Calculated properties

1. gas-phase protolysis Ta(N(CH3)2)5 + CH3CH(CH3)OH → Ta(CH3CH(CH3)O)(N(CH3)2)4 + HN(CH3)2: PW6B95-D3(BJ)//ωB97X-D3(BJ) (remark: the same calculation in ωB97M-V missed its lab check on activation energies) activation enthalpy at 298 K relative to the separated reactants on the singlet surface -26.9 kJ mol⁻¹